DFT results

crystal  symmetry  system  method  interatomic distance of the W-W neighbours stretched most by the load at 0% strain in shear [angstrom]  interatomic distance of the W-W neighbours stretched most by the load at 1.4% strain in shear [angstrom]  interatomic distance of the W-W neighbours stretched most by the load at 3.5% strain in shear [angstrom]  interatomic distance of the W-W neighbours stretched most by the load at 7% strain in shear [angstrom]  interatomic distance of the W-W neighbours stretched most by the load at 10.5% strain in shear [angstrom]  interatomic distance of the W-W neighbours stretched most by the load at 14% strain in shear [angstrom]
W  Im-3m, no. 229  in shear on (110) along [1-11], other stresses relaxed  r2SCAN  3.167  3.184  3.212  3.261  3.312  3.366